Calculated properties

Within HSE06 hybrid DFT, a silicon monovacancy complexed with oxygen on the carbon site in 3C-silicon carbide (3C polytype, charge 0, spin 1, about C3v symmetry, nucleus: C with 4 Si at 1.88 to 1.91 Å, 2.98 Å from the atom with the most spin, mean of 3 alike) is found to have a ¹³C Fermi contact term a of 5.49 MHz, an anisotropic ¹³C HFC A$_{aniso}$ (A∥ = A$_{iso}$ + 2A_aniso) of 1.39 MHz, a net spin within the atom's Voronoi cell of 0.024 electrons, an atomic s spin population ρ$_{s}$ (PAW sphere) of 0.002 electrons and an integrated p spin density inside the atomic PAW sphere of 0.013 electrons.

A lattice vacancy in cubic diamond (carbon) (charge -1, spin 3/2, about Td symmetry, nucleus: C with 4 C at 1.50 to 1.55 Å, 1.5 Å from the atom with the most spin, mean of 12 alike) was studied in HSE06 hybrid DFT, where its ¹³C Fermi contact term a equals -5.90 MHz, its anisotropic ¹³C HFC A$_{aniso}$ (A∥ = A$_{iso}$ + 2A_aniso) equals 0.75 MHz, its net spin within the atom's Voronoi cell equals 0.000 electrons, its atomic s spin population ρ$_{s}$ (PAW sphere) equals -0.003 electrons and its integrated p spin density inside the atomic PAW sphere equals -0.010 electrons.